Simulation summary

Q: What does DFT-r2SCAN give for alpha-CoSO4 (biaxially strained by +2.4% in the (100) plane)?
A: The net magnetization is 0.50 μ_B/atom.

Task: estimate the DFT-PBEsol result for TaVO4 (Cmmm) (lattice fixed to that of TaNbO4).
Answer: net magnetization 0.30 μ_B/atom

Task: estimate the PBE+U result for Mg2Cr3O8 (P63mc).
Answer: net magnetization 0.46 μ_B/atom

Task: estimate the PBE+U result for NaCuCoO2 (Pnma).
Answer: net magnetization 0.60 μ_B/atom